Ti2NbVO8 [Immm], -2.4% biaxial strain in the (010) plane, other dimensions held / PBE+rVV10L / magnetic moment 0.17 μB/atom